Calculated properties

r2SCAN meta-GGA gives Te_Cu (site 1 of 2) in enargite-type Cu3PS4 (1 of 12 replaced) a substitution energy of 3.13 eV.
r²SCAN+SOC predicts that Te_P (next to 4 Ga) in InGa3P4 in Amm2, orthorhombic (1 of 16 replaced) (remark: doubtful: it includes the strain energy of another functional's geometry) has a substitution energy of 1.31 eV.
PET-OMat-S+D3(BJ) (machine-learned potential) predicts that Bi substituting for Sn (site 2 of 5) in Sn5Ge8Si in Cm (1 in 15) has a substitution energy of 0.81 eV.
r²SCAN+rVV10+SOC gives a vanadium-on-titanium substitution in Ti2Rh4Ni2B in I4/mmm, tetragonal (1 of 8 replaced) a substitution energy of 1.59 eV.
DFT (PBEsol) predicts that Ca_La (20-fold site) in LaCo4B in P6/mmm, hexagonal (1 of 6 replaced) has a substitution energy of 0.85 eV.
DFT (PBEsol) predicts that Lu_Mg in ilmenite-type MgGeO3 in R-3, rhombohedral (1 of 8 replaced) has a substitution energy of 0.60 eV.
PET-OMAD-S (machine-learned potential) predicts that Al_Pd in PdF2 in Pa-3, cubic (1 of 8 replaced) has a substitution energy of -7.55 eV.
PET-OMat-S+D3(BJ) (machine-learned potential) gives Nd_La in LaCoH6 in R-3m, rhombohedral (1 of 4 replaced) a substitution energy of 0.33 eV.
HSE06 hybrid DFT gives Bi_Te in Ag2ZnSnS3Te in P1, triclinic (1 of 5 replaced) a substitution energy of 1.36 eV.
PET-OMAD-S (machine-learned potential) gives Sn_As (next to 4 In) in In6GaP4As3 in Cm, monoclinic (1 of 9 replaced) a substitution energy of 1.40 eV.
r²SCAN+SOC predicts that Sb_Bi in CaCuBi in P4/nmm, tetragonal (1 of 8 replaced) (remark: doubtful: it includes the strain energy of another functional's geometry) has a substitution energy of -0.66 eV.
r²SCAN+SOC predicts that Li_Au in Sc4AuGa3 in P4/mmm, tetragonal (1 of 4 replaced) has a substitution energy of 1.22 eV.
DFT-LDA gives Al_S (site 2 of 3) in ZrS3 in P21/m, monoclinic (1 of 36 replaced) (remark: doubtful: it includes the strain energy of another functional's geometry) a substitution energy of 1.07 eV.
HSE06 hybrid DFT gives As_Bi in NiBi2 in Pa-3, cubic (1 of 16 replaced) (remark: doubtful: it includes the strain energy of another functional's geometry) a substitution energy of -0.04 eV.
r²SCAN+rVV10 predicts that Cr_Mn (next to 4 Mn and 4 Sn) in Mn2CoSn in F-43m, cubic (1 of 16 replaced) (remark: doubtful: it includes the strain energy of another functional's geometry) has a substitution energy of 0.53 eV.
HSE06 hybrid DFT gives S_B in ThRh2B2C in I4/mmm, tetragonal (1 of 10 replaced) a substitution energy of 1.58 eV.
vdW-DF gives Cu_Te in Te in P3121, trigonal (1 of 27 replaced) (remark: doubtful: it includes the strain energy of another functional's geometry) a substitution energy of 1.08 eV.
r²SCAN+SOC predicts that Sn substituting for Nb (site 1 of 3) in 4H-NbSe2 in P-6m2 (1 in 16) (remark: doubtful: it includes the strain energy of another functional's geometry) has a substitution energy of 3.51 eV.
PET-OMat-S (machine-learned potential) predicts that S substituting for P (site 1 of 3) in W2P3 in C2/m (1 in 18) has a substitution energy of -0.22 eV.
DFT (PBEsol) predicts that Mn_Co in Fe4CoAl5 in P4/mmm, tetragonal (1 of 4 replaced) has a substitution energy of 0.92 eV.
r2SCAN meta-GGA predicts that Cd_Mn in Mn2Co4AlGe in R-3m, rhombohedral (1 of 8 replaced) has a substitution energy of 2.52 eV.
mBEEF gives Ta_Mo in V2Mo2Al3 in R-3m, rhombohedral (1 of 8 replaced) (remark: doubtful: it includes the strain energy of another functional's geometry) a substitution energy of 0.47 eV.
DFT (PBEsol) predicts that Ta_Ca in Ca3AlO in Pm-3m, cubic (1 of 24 replaced) (remark: doubtful) has a substitution energy of 2.28 eV.
PET-OMat-S (machine-learned potential) gives Co_Cu in Ca2Pt3Cu in R-3m, rhombohedral (1 of 4 replaced) a substitution energy of 0.50 eV.
SOGGA predicts that Ge_Si in Pd2Si in P4/nmm, tetragonal (1 of 8 replaced) has a substitution energy of 0.54 eV.
SevenNet-0 (machine-learned potential) predicts that Ga substituting for In (site 3 of 5) in In5AlN5As in P1 (1 in 10) has a substitution energy of -0.18 eV.
r²SCAN+D3(BJ)-ATM+SOC predicts that Zn_Ga (site 3 of 3) in Y2PdCu3Ga4 in C222, orthorhombic (1 of 12 replaced) (remark: doubtful: it includes the strain energy of another functional's geometry) has a substitution energy of 0.67 eV.
rVV10 predicts that Li_Se (site 1 of 2) in γ-InSe (1 of 14 replaced) (remark: doubtful) has a substitution energy of 1.12 eV.
r²SCAN+rVV10 predicts that Mo substituting for Sr in tetragonal SrTiO3 in I4/mcm (1 in 8) has a substitution energy of 7.97 eV.
HSE06 hybrid DFT gives P substituting for S (site 6 of 7) in GeSb4S7 in P21/m (1 in 28) (remark: doubtful: it includes the strain energy of another functional's geometry) a substitution energy of 1.77 eV.
DFT-LDA predicts that Te substituting for B in VB2 in P-3m1 (1 in 36) (remark: doubtful: it includes the strain energy of another functional's geometry) has a substitution energy of 11.49 eV.
HSE06+D3(BJ) predicts that Cd_Zn (site 1 of 2) in Zn2In2S5 in R3m, rhombohedral (1 of 8 replaced) has a substitution energy of 0.43 eV.